## Al3SbAs2 (space group P3m1, No. 156)
PBE results
B_0: 60 GPa

## CaF2-type CoSi2
PBE results
DOS within ~0.2 eV of E_F: 0.350 states/eV per atom
average Fermi velocity: 7.387 10⁵ m/s